Simulation summary

compound  symmetry  functional  formation energy [eV atom⁻¹]
tetragonal Ag1 Sr2  I4/mmm, #139  DFT (PBEsol)  -0.16
tetragonal Ir1 Pd3 Sc4  P4/mmm, #123  vdW-DF3-opt1  -0.98